MACE-MPA-0 (machine-learned potential) run on Sn2MgAs2 (#166) finished: K_0 = 40 GPa
HSE06 run on Ti2PtPdGa2 (P-6m2), Al substituting for Ga (next to 3 Pd, 2 Pt and 6 Ti), 1 in 12 finished: N(E) within ~0.4 eV of E_F = 0.455 states/eV per atom
LDA run on VP4 (C2/c), (001) surface, 5.4 Å film finished: N(E) within ~0.2 eV of E_F = 0.486 states/eV per atom
r2SCAN run on Al2PtBa (#63), (001) face, film thickness 14.6 Å finished: theoretical bandgap energy = 0.00 eV